Within r2SCAN+rVV10, KMnTe<sub>2</sub> (I-4m2, No. 119) is found to have a cell volume per atom of 32.7 Å3/atom.
Within r²SCAN, Mg<sub>3</sub>Pd<sub>4</sub>Pt<sub>2</sub>Cu<sub>3</sub> (P-4m2, No. 115) (ISPIN = 1) is found to have a cell volume per atom of 14.2 Å3/atom.